DFT results

crystal & symmetry & system & theory & remark & result \\
\hline
Al1 Cu1 & P6/mmm & +2.4% uniaxial strain along [1-100], other dimensions held & DFT (PBEsol) & doubtful & energy relative to the unstrained cell 4.885 meV/atom \\
cubic distrontium silicide & - & -1.6% biaxial strain in the (001) plane & DFT (r2SCAN) & - & energy relative to the unstrained cell 4.944 meV/atom; mean in-plane stress, positive in tension -1.300 GPa \\
Al1 Ga1 In2 S4 & Cm & +0.5% biaxial strain in the (010) plane & r2SCAN+SOC & - & energy relative to the unstrained cell 0.285 meV/atom; mean in-plane stress, positive in tension 0.378 GPa \\
CuAl2-type In2Cu & I4/mcm & +3% shear strain between [001] and [100] & MACE-MPA-0 (machine-learned potential) & - & energy relative to the unstrained cell 0.702 meV/atom; shear stress 0.372 GPa \\